DFT results

We ran HSE06 on AlTaY(100) surface in P4/nmm (6.1 Å thick film) and found that its work function Φ is 3.38 eV.
We ran LDA on CuZr2Si4(001) surface in Cmcm (7.3 Å thick film) and found that its work function Φ is 4.60 eV.
When AlAgZr(11-20) surface in P-6m2 (9.0 Å thick film) is calculated with r2SCAN+rVV10+SOC, the work function Φ is 4.42 eV.
We ran r2SCAN+SOC on InAuZr(110) surface in F-43m (6.8 Å thick film) and found that its work function Φ is 4.23 eV.